[MACE-MPA-0 (machine-learned potential)] natisite-type TiLi2SiO5, Bi_Ti, 1 in 4: substitution energy = 7.15 eV
[PET-MAD-S 1.6 (machine-learned potential)] orthorhombic Al2GaBP4 in Pmm2, #25, Ge_B, 1 in 4: substitution energy = -0.73 eV
[DFT (r2SCAN)] W2S3Se in P3m1, As substituting for Se, 1 in 4 (remark: doubtful: it includes the strain energy of another functional's geometry): substitution energy = 1.67 eV
[SevenNet-0+D3(BJ) (machine-learned potential)] trigonal AlIn2P2As in P3m1, #156, Si_As, 1 in 4: substitution energy = 1.06 eV
[vdW-DF-C09] triclinic ordered Sn0.5Ge0.5Bi2Te4 in P-1, #2, Sb_Te (site 2 of 4), 1 in 16 (remark: doubtful: it includes the strain energy of another functional's geometry): substitution energy = 0.65 eV
[DFT-PBEsol] rhombohedral ordered TiTa0.5Nb0.5Ru2 in R-3m, #166, Zr_Nb, 1 in 4: substitution energy = -0.86 eV
[DFT (r2SCAN)] C14 ZrAl2 in P63/mmc, In substituting for Al (site 1 of 2), 1 in 24: substitution energy = 0.80 eV
[DFT-PBE] rhombohedral ZnGaInO4 in R3m, #160, P_O (next to 1 Ga and 3 In), 1 in 16: substitution energy = 6.06 eV